Simulation summary

At the r²SCAN+rVV10 level, CuClF2 (P-1) shows a hole mass within layers of 1.4 m_e, a hole density of states mass of 3.7 m_e, an effective density of valence states at 300 K of 1.8e+20 per cm³, a distance to the next valence band of its spin of 0.54 eV and a distance to the valence top of the other spin of 0.01 eV.
At the r²SCAN+rVV10 level, PuTlBr4 (No. 12) shows a hole mass within layers of 38 m_e, a hole density of states mass of 19 m_e, an effective density of valence states at 300 K of 2.1e+21 per cm³, a distance to the next valence band of its spin of 0.01 eV and a distance to the valence top of the other spin of 1.01 eV.
According to r²SCAN+rVV10, IrGdCl6 (No. 5) has a hole mass within layers of 3.8 m_e, a hole density of states mass of 4.3 m_e, an effective density of valence states at 300 K of 2.2e+20 per cm³, a distance to the next valence band of its spin of 0.14 eV and a distance to the valence top of the other spin of 0.03 eV.
At the r²SCAN+U+rVV10 level, FeMn5MgO12 (No. 1) shows a hole mass within layers of 31 m_e, a hole density of states mass of 17 m_e, an effective density of valence states at 300 K of 1.8e+21 per cm³, a distance to the next valence band of its spin of 0.88 eV and a distance to the valence top of the other spin of 0.92 eV.
At the r²SCAN+rVV10 level, C8H7Co2O6P (Cc) shows a hole mass within layers of 5.6 m_e, a hole density of states mass of 6.8 m_e, an effective density of valence states at 300 K of 4.5e+20 per cm³, a distance to the next valence band of its spin of 0.01 eV and a distance to the valence top of the other spin of 0.08 eV.
According to r²SCAN+rVV10, C7H8MnN4O3 (No. 2) has a hole mass within layers of 5.6 m_e, a hole density of states mass of 6.6 m_e, an effective density of valence states at 300 K of 4.3e+20 per cm³, a distance to the next valence band of its spin of 0.39 eV and a distance to the valence top of the other spin of 0.01 eV.
At the r²SCAN+rVV10 level, CrNaP2Se6 (No. 5) shows a hole mass within layers of 1.6 m_e, a hole density of states mass of 1.9 m_e, an effective density of valence states at 300 K of 6.3e+19 per cm³, a distance to the next valence band of its spin of 0.25 eV and a distance to the valence top of the other spin of 0.41 eV.